DFT results

1. Si dangling bond (backed by three C) with added Cl near the interface of nitrided SiO2 on the polar faces of 4H-SiC, 0.7 Å into the 4H-SiC from interface 1, the Si face, (0001), of 4H-SiC against nitrided SiO2: r²SCAN (remark: one site in one model; the site was built around H, so may be tight; a lower structure may be missing; not checked against measurements) defect passivation energy (products minus reactants) for a molecular Cl2 reservoir, with EF midway between the VBM and CBM of 4H-SiC -3.04 eV, passivation reaction energy (negative if exothermic) from HCl, releasing 1/2 H2, Fermi level at mid-gap of 4H-SiC -2.07 eV
2. (V_S + Cl) near the interface of monolayer WS2 with an overlying amorphous HfO2 film, 1.5 Å into the monolayer WS2 from interface 1: HSE06+D3(BJ) (remark: one site in one model; not checked against measurements) reaction energy for passivation exchanging atoms with gas-phase Cl2, Fermi level at mid-gap of monolayer WS2, exothermic negative -2.64 eV, passivation reaction energy (negative if exothermic) from HCl, releasing 1/2 H2 (Fermi level at mid-gap of monolayer WS2) -1.66 eV
3. oxygen vacancy with an added chlorine atom near the interface of orthorhombic HfO2(100) deposited on amorphous SiO2, 0.7 Å into the orthorhombic HfO2 from interface 1: HISS (remark: one site in one model; a lower state of another sort isn't counted; not checked against measurements) defect passivation reaction energy, Cl2 molecule chemical-potential reference, exothermic negative, EF at midgap of orthorhombic HfO2 -0.50 eV, passivation reaction energy (negative if exothermic) from HCl, releasing 1/2 H2 (Fermi level at mid-gap of orthorhombic HfO2) 0.52 eV